Simulation summary

formula & system & method & remark & total electron-impact ionization cross section at 50 eV [Å²] & total electron-impact ionization cross section at 70 eV [Å²] & total electron-impact ionization cross section at 100 eV [Å²] & total electron-impact ionization cross section at 200 eV [Å²] & total electron-impact ionization cross section at 500 eV [Å²] & total electron-impact ionization cross section at 1000 eV [Å²] \\
\hline
gaseous Ru(CO)3(NMe3) & name: tricarbonyl(trimethylamine)ruthenium & binary-encounter-Bethe (BEB) theory on Hartree-Fock orbitals with an ωB97M-V threshold & not checked against measurements; Hartree-Fock's electronic state may differ from DFT's & 21.1 & 23.1 & 23.2 & 19.3 & 11.8 & 7.26 \\
gaseous Ti(OMe) & name: methoxotitanium & binary-encounter-Bethe (BEB) theory on Hartree-Fock orbitals with an ωB97M-V threshold & not checked against measurements; Hartree-Fock's electronic state may differ from DFT's; a ground state's spin is unsure & 8.64 & 8.93 & 8.65 & 6.95 & 4.17 & 2.56 \\
gaseous ZnMe(NEt2) & name: (diethylamido)(methyl)zinc & binary-encounter-Bethe (BEB) theory on Hartree-Fock orbitals with an ωB97M-V threshold & not checked against measurements & 17.6 & 18.8 & 18.5 & 15.0 & 9.13 & 5.65 \\
gaseous Ti(NH3) & name: amminetitanium & binary-encounter-Bethe (BEB) theory on Hartree-Fock orbitals with an ωB97M-V threshold & not checked against measurements; Hartree-Fock's electronic state may differ from DFT's & 9.68 & 9.20 & 8.35 & 6.20 & 3.55 & 2.14 \\
gaseous NbO(NH2) & name: amidooxoniobium & binary-encounter-Bethe (BEB) theory on Hartree-Fock orbitals with an ωB97M-V threshold & not checked against measurements; Hartree-Fock's electronic state may differ from DFT's & 8.31 & 8.79 & 8.63 & 7.01 & 4.21 & 2.58 \\
gaseous Zr(NEt2) & name: (diethylamido)zirconium & binary-encounter-Bethe (BEB) theory on Hartree-Fock orbitals with an ωB97M-V threshold & not checked against measurements; Hartree-Fock's electronic state may differ from DFT's; a ground state's spin is unsure & 18.3 & 18.8 & 17.9 & 13.8 & 8.00 & 4.82 \\
gaseous Si(OH) & name: hydroxosilicon & binary-encounter-Bethe (BEB) theory on Hartree-Fock orbitals with an ωB97M-V threshold & not checked against measurements & 5.55 & 5.59 & 5.26 & 4.02 & 2.32 & 1.39 \\
gaseous HfEtCl2 & name: dichloro(ethyl)hafnium & binary-encounter-Bethe (BEB) theory on Hartree-Fock orbitals with an ωB97M-V threshold & not checked against measurements; Hartree-Fock's electronic state may differ from DFT's & 15.3 & 16.0 & 15.4 & 12.0 & 6.92 & 4.17 \\
gaseous Cu(C2H4) & name: (ethylene)copper & binary-encounter-Bethe (BEB) theory on Hartree-Fock orbitals with an ωB97M-V threshold & not checked against measurements; Hartree-Fock's electronic state may differ from DFT's & 8.05 & 8.48 & 8.37 & 7.11 & 4.62 & 2.97 \\
gaseous [Al(NMe2)3]2 & name: tris(dimethylamido)aluminium dimer & binary-encounter-Bethe (BEB) theory on Hartree-Fock orbitals with an ωB97M-V threshold & not checked against measurements & 47.5 & 50.8 & 49.6 & 39.5 & 23.2 & 14.1 \\
gaseous BHMe & name: hydrido(methyl)boron & binary-encounter-Bethe (BEB) theory on Hartree-Fock orbitals with an ωB97M-V threshold & not checked against measurements & 5.41 & 5.60 & 5.33 & 4.09 & 2.34 & 1.41 \\
gaseous Cu(nacnac)(PH3) & name: (N,N'-dimethyl-2,4-pentanediiminato)(phosphine)copper & binary-encounter-Bethe (BEB) theory on Hartree-Fock orbitals with an ωB97M-V threshold & not checked against measurements; Hartree-Fock's electronic state may differ from DFT's & 25.5 & 27.6 & 27.5 & 22.9 & 14.1 & 8.76 \\